Within DFT-PBEsol, YScTa2Ga4As4 [C222] (+2% uniaxial strain along [100]) is found to have a cell parameter a of 9.009 angstrom, a lattice parameter b of 9.044 angstrom, a c-axis length of 5.131 angstrom, a D_calc of 8.535 g/cm3, an average nearest-neighbor distance ⟨dNN⟩ of 2.683 angstrom and a minimum distance from Y to its nearest neighbors of 2.766 angstrom.

rhombohedral In2Ga2P3As [R3m] (+3% [0001] uniaxial strain) was studied in DFT-r2SCAN, where its cell parameter a equals 4.022 angstrom, its c-axis length equals 41.12 angstrom, its D_calc equals 4.644 g/cm3, its average nearest-neighbor distance ⟨dNN⟩ equals 2.464 angstrom, its minimum distance from In to its nearest neighbors equals 2.522 angstrom and its d_max from In to its first coordination shell equals 2.667 angstrom.

rhombohedral Ga2Al3P4As [R3m] was studied in DFT-PBE, where its cell parameter a equals 3.925 angstrom, its c-axis length equals 48.09 angstrom, its D_calc equals 3.254 g/cm3 and its average nearest-neighbor distance ⟨dNN⟩ equals 2.392 angstrom.

monoclinic CdCr4O7 [C2/c] was studied in PBE+U, where its cell parameter a equals 13.55 angstrom, its lattice parameter b equals 9.932 angstrom, its c-axis length equals 5.299 angstrom and its cell angle beta (conventional cell) equals 105.7 deg.